Simulation summary

clean (111) surface of copper, O atom (in C6H5CoO; bonded to C) of the adsorbed product of the step CoCp(CO)2 → Co(C5H5)(CO)* + CO*, coverage 1.14 per nm² by r2SCAN on r2SCAN+rVV10 geometries (remark: not fully relaxed in its magnetic state; the product may have lower forms) -> Q_Bader of O (ground state) -1.17 e, final-state partial charge on O from Bader analysis, including the charge of the core hole -0.76 e, core-hole-induced increase in the adsorbate's Bader electron count (overestimates CT) 0.85
Si₀.₅Ge₀.₅(100) surface with OH bound to the Si atom and H to the Ge atom of each dimer, on alternating sides of the row, O atom (in O3Ru; bonded to Ru) of reacted RuO4 (split into O2Ru (on Ge and Si), O (on Si) and O (on Ge and Si)), coverage 0.82 per nm² by r2SCAN on r2SCAN+rVV10 geometries (remark: one random arrangement of the alloy; other products may be lower) -> Q_Bader of O (ground state) -0.65 e